Within SevenNet-l3i5 (machine-learned potential), Zr3CN2 in P-3m1 is found to have an E − E(C2/m order, 44% unlike pairs) of 3.242 meV per atom.